First-principles data

According to DFT-r2SCAN, Ti6GeN (R-3m) has a real permittivity ε′ at 633 nm of 8.8 and an imaginary part of the dielectric constant at a wavelength of 633 nm of 29. At the DFT-r2SCAN level, Zr4FeCo3 (I4/mmm) shows a real permittivity ε′ at 633 nm of 9.0 and an imaginary part of the dielectric constant at a wavelength of 633 nm of 21. According to r²SCAN+rVV10, ErBi (Fm-3m) has a real permittivity ε′ at 633 nm of 9.8 and an imaginary part of the dielectric constant at a wavelength of 633 nm of 13. According to DFT-r2SCAN, BaAu6Ga (R-3m) has a real permittivity ε′ at 633 nm of -6.1 and an imaginary part of the dielectric constant at a wavelength of 633 nm of 20. At the r²SCAN+rVV10 level, Ti3NbS8 (R-3m) shows a real permittivity ε′ at 633 nm of 2.4 and an imaginary part of the dielectric constant at a wavelength of 633 nm of 14. According to DFT-r2SCAN, MgCu2Ga (P63/mmc) has a real permittivity ε′ at 633 nm of -3.0 and an imaginary part of the dielectric constant at a wavelength of 633 nm of 23. According to DFT-r2SCAN, SrAg6Al6 (Immm) has a real permittivity ε′ at 633 nm of -14 and an imaginary part of the dielectric constant at a wavelength of 633 nm of 23. At the DFT-r2SCAN level, ScZrRuAg (P4mm) shows a real permittivity ε′ at 633 nm of 1.4 and an imaginary part of the dielectric constant at a wavelength of 633 nm of 16. According to r²SCAN+rVV10, MnTeS (P3m1) has a real permittivity ε′ at 633 nm of 6.2 and an imaginary part of the dielectric constant at a wavelength of 633 nm of 16. According to DFT-r2SCAN, BaRuAgP (P4/nmm) has a real permittivity ε′ at 633 nm of -0.30 and an imaginary part of the dielectric constant at a wavelength of 633 nm of 14. According to DFT-r2SCAN, CeN (Fm-3m) has a real permittivity ε′ at 633 nm of 6.3 and an imaginary part of the dielectric constant at a wavelength of 633 nm of 3.4. According to DFT-r2SCAN, MgZr5P6 (C2/m) has a real permittivity ε′ at 633 nm of 4.1 and an imaginary part of the dielectric constant at a wavelength of 633 nm of 9.0. According to DFT-r2SCAN, MgAg7Al4 (P-3m1) has a real permittivity ε′ at 633 nm of -4.9 and an imaginary part of the dielectric constant at a wavelength of 633 nm of 25. At the DFT-r2SCAN level, Sc4RuPt2 (R-3m) shows a real permittivity ε′ at 633 nm of -3.9 and an imaginary part of the dielectric constant at a wavelength of 633 nm of 15. According to DFT-r2SCAN, Mg3Pt4Al (P4/mmm) has a real permittivity ε′ at 633 nm of -8.1 and an imaginary part of the dielectric constant at a wavelength of 633 nm of 15. At the DFT-r2SCAN level, Hf2RhAu (C2/m) shows a real permittivity ε′ at 633 nm of -3.5 and an imaginary part of the dielectric constant at a wavelength of 633 nm of 18. According to DFT-r2SCAN, WPd6Cu (P4/mmm) has a real permittivity ε′ at 633 nm of -10 and an imaginary part of the dielectric constant at a wavelength of 633 nm of 43. According to DFT-r2SCAN, Ba2AgAu (P21/m) has a real permittivity ε′ at 633 nm of -5.6 and an imaginary part of the dielectric constant at a wavelength of 633 nm of 9.6. According to r²SCAN+rVV10, Eu5In2Sb6 (Pbam) has a real permittivity ε′ at 633 nm of 13 and an imaginary part of the dielectric constant at a wavelength of 633 nm of 8.5. According to DFT-r2SCAN, LaNiPtAl5 (Imm2) has a real permittivity ε′ at 633 nm of 3.6 and an imaginary part of the dielectric constant at a wavelength of 633 nm of 22. According to DFT-r2SCAN, Pt2NiIn (P4/mmm) has a real permittivity ε′ at 633 nm of -8.8 and an imaginary part of the dielectric constant at a wavelength of 633 nm of 28. At the DFT-r2SCAN level, Sr2Ni3Zn2 (C2/m) shows a real permittivity ε′ at 633 nm of -5.6 and an imaginary part of the dielectric constant at a wavelength of 633 nm of 14. According to DFT-r2SCAN, Mg2ZnGa (Amm2) has a real permittivity ε′ at 633 nm of -22 and an imaginary part of the dielectric constant at a wavelength of 633 nm of 40. According to DFT-r2SCAN, ZrNi5Sb (P4/mmm) has a real permittivity ε′ at 633 nm of -14 and an imaginary part of the dielectric constant at a wavelength of 633 nm of 43. According to DFT-r2SCAN, YRhSb2 (P4/nmm) has a real permittivity ε′ at 633 nm of -7.4 and an imaginary part of the dielectric constant at a wavelength of 633 nm of 12. At the DFT-r2SCAN level, ScPtSi2 (Pnma) shows a real permittivity ε′ at 633 nm of 6.2 and an imaginary part of the dielectric constant at a wavelength of 633 nm of 17. According to DFT-r2SCAN, SrSn (Cmcm) has a real permittivity ε′ at 633 nm of 17 and an imaginary part of the dielectric constant at a wavelength of 633 nm of 16. At the DFT-r2SCAN level, NiIrGe2 (Pmn21) shows a real permittivity ε′ at 633 nm of 6.8 and an imaginary part of the dielectric constant at a wavelength of 633 nm of 22. According to DFT-r2SCAN, La5RuGa2 (Pbam) has a real permittivity ε′ at 633 nm of -1.3 and an imaginary part of the dielectric constant at a wavelength of 633 nm of 23. At the DFT-r2SCAN level, Ni2TiGe (P63/mmc) shows a real permittivity ε′ at 633 nm of 19 and an imaginary part of the dielectric constant at a wavelength of 633 nm of 22. At the DFT-r2SCAN level, Ga3Bi (Pm-3m) shows a real permittivity ε′ at 633 nm of -34 and an imaginary part of the dielectric constant at a wavelength of 633 nm of 16. According to DFT-r2SCAN, Sr3Mg2In9 (Immm) has a real permittivity ε′ at 633 nm of -2.8 and an imaginary part of the dielectric constant at a wavelength of 633 nm of 28.